[HISS] O vacancy with added SH near the interface of amorphous SiO2 on amorphous InGaZnO4, 1.3 angstroms inside the InGaZnO4 (amorphous) from interface 1 (remark: one site in one model; a lower structure may be missing; the passivant doesn't stay bonded at the defect; includes a wider rearrangement of the stack; not checked against measurements): binding energy (positive if bound) relative to a free SH radical, charge +2 before and after = 1.41 eV